Computed values

Task: estimate the DD-PBE0 on HSE06 geometries result for Ag on Si's site in 3C-SiC (space group F-43m) (3C polytype, charge -1, spin 1, about C3v symmetry, nucleus: Si with 4 C at 1.84 to 1.90 Å, 1.84 Å from the atom with the most spin, mean of 6 alike).
Answer: Voronoi atomic spin population ρ 0.015 electrons

Q: What does r2SCAN on HSE06 geometries give for a Lu-for-Hf substitution paired with a Zr-for-Hf substitution in m-hafnia (charge 0, spin 1/2, about C1 symmetry, nucleus: Lu with 7 O at 2.14 to 2.33 Å, part of the defect, 2.25 Å from the atom with the most spin)?
A: The Voronoi atomic spin population ρ is 0.009 electrons.

Task: estimate the r2SCAN on HSE06 geometries result for a Ta-for-Hf substitution paired with an O vacancy defect in HZO (space group Pc) (polar orthorhombic phase, Hf and Zr in alternate (001) planes, charge 0, spin 1/2, on the O site with 2 Hf and 2 Zr at a mean 2.19 Å, about C1 symmetry, nucleus: Ta with 6 O at 2.03 to 2.18 Å, part of the defect and with the most spin).
Answer: Voronoi atomic spin population ρ 0.543 electrons